Simulation summary

| Crystal | Case | Theory | Remark | Result |
|---|---|---|---|---|
| monoclinic HfO2, space group P21/c, doped with scandium (6.25% of cation sites) and containing 1.56% compensating oxygen vacancies | in-plane cell vectors of the polar phase's (001) plane scaled by -3% biaxial strain, own orientation of lowest energy, one special quasi-random Hf30Sc2O63 cell | r²SCAN | not checked against measurements | film energy relative to the polar orthorhombic phase (Pca2_1) film -51.0 meV per formula unit |
| polar orthorhombic (Pca21) Hf0.5Zr0.5O2 with Ti on 25% of the cation sites | stress-free, one quasi-random Hf12Zr12Ti8O64 cell | r²SCAN+rVV10 | not checked against measurements | average high-frequency dielectric constant ε∞ 5.39 |